Computed values

Si(100)-(2×1), with one H on each dimer atom, etch step (*Si)2(*SiH)SiH + HF(g) + H2O(g) → (*Si)2SiHF + *SiH2 + H2O(g) (HF breaking the Si-Si dimer bond, with H2O as the proton's relay), 1.18 nm² cell by HSE06-D3(BJ)//r2SCAN+rVV10 (remark: r2SCAN+rVV10 missed its lab check on barriers) => forward activation barrier starting from the adsorbed reactant 1.27 eV, TS energy relative to separated reactants 0.64 eV, energy barrier of the back reaction from the adsorbed products 1.94 eV
CH2N(CH2)NH2 on Cu(111) by rev-vdW-DF2 => net atoms-in-molecules (AIM) charge of the adsorbate -0.12 e, adsorption-induced work function change at a coverage of one adsorbate per 0.9 nm² -1.16 eV, largest harmonic frequency of the adsorbed species 3412 1/cm
ZnO (wurtzite), Li content 25% and Al content 25% of cation sites, σ = 0, monodomain, single SQS configuration, Zn24Li12Al12O48 by HSE06 (remark: the same calculation in r2SCAN+rVV10 missed its lab check) => piezoelectric coefficient d33 10.8 pm/V, piezoelectric coefficient d31 -4.8 pm/V, piezoelectric coefficient d15 -8.8 pm/V, piezoelectric strain coefficient d33,f of a laterally clamped film, along c 6.80 pm/V
Ni3MgB2 (space group P6_422), crystal structure from r2SCAN by HSE06 + Boltzmann transport with a constant mean free path (remark: not checked against measurements) => Δρ_⊥/ρ_0 (orbital, averaged over three axes, Bλ = 100 T·nm) 2.0 %, Δρ_⊥/ρ_0 (orbital, averaged over three axes, Bλ = 1000 T·nm) 64 %, longitudinal orbital MR (three-axis average, field × mean free path = 100 T nm) 0.89 %, longitudinal orbital MR (three-axis average, field × mean free path = 1000 T nm) 20 %
Cu2O(100) with 5.6 bridging OH per nm² (a model of copper's native oxide), reaction C4H9S* → C4H8 + SH* at a full inhibitor layer of butanethiol (bound by BuSH + OH* → C4H9S* + H2O; 5.6 per nm²), 1.43 nm² cell by transition-state theory on HSE06-D3(BJ)//r2SCAN+rVV10 (remark: r2SCAN+rVV10 missed its lab check on layers' densities and losses) => log10 of the net turnover frequency in s⁻¹ at 150 °C, neglecting competing reactions -20.5, log10 of the net turnover frequency in s⁻¹ at 250 °C, neglecting competing reactions -14.1, log10 of the net turnover frequency in s⁻¹ at 350 °C, neglecting competing reactions -9.7, log10 of the net turnover frequency in s⁻¹ at 450 °C, neglecting competing reactions -6.5
amorphous Si3N4 with 4.3×10¹⁴ cm⁻² NH2 and 4.3×10¹⁴ cm⁻² NH, reaction N-H* + MoCl5 → N-MoCl4* + HCl at a full inhibitor layer of benzenethiol (bound by PhSH + NH2* → C6H5S* + NH3; 3.4 per nm²), 1.16 nm² surface unit cell, gas-phase pressure of 10 Pa by transition-state theory on r2SCAN+rVV10 (remark: not checked against measurements; its edge-sharing tetrahedra may be unusually reactive; one patch of a glass that a learned potential made; the slab has a lower form; with estimated vibrations) => log10 of the net turnover frequency in s⁻¹ at 250 °C, neglecting competing reactions -22.6, log10 of the net turnover frequency in s⁻¹ at 400 °C, neglecting competing reactions -18.1, log10 of the net turnover frequency in s⁻¹ at 550 °C, neglecting competing reactions -15.1
V_O–NH complex near the a-SiO2/a-InGaZnO4 interface (model 2), at a depth of 1.7 Å in amorphous SiO2 from interface 1 by HSE06 (remark: one site in one model; this method missed its lab check) => thermodynamic transition level ε(+2/0) relative to the valence band maximum of amorphous InGaZnO4 0.72 eV
amorphous In-Ga-Zn-O (In:Ga:Zn = 3:1:2), Ga atom (bonded to 4 O; 3.76 Å from the defect) at an O vacancy holding one H (charge +1; as H on metal; the missing O was bonded to 4 In; nearest metals In at 2.0 Å, In at 2.3 Å, In at 2.4 Å, In at 2.4 Å and In at 3.4 Å) by r2SCAN (remark: not checked against measurements; a learned potential made the glass; the structure isn't a minimum in HSE06; includes a lasting rearrangement of the glass; without the cell's charged background, about 0.2 eV higher per unit of positive charge; with the core hole its sign may differ) => Ga 1s BE shift (initial state only) vs. mean Ga BE of the defect-free film -0.02 eV, initial-state Ga 1s core-level shift (CLS) from the same atom's binding energy in the pristine structure -0.27 eV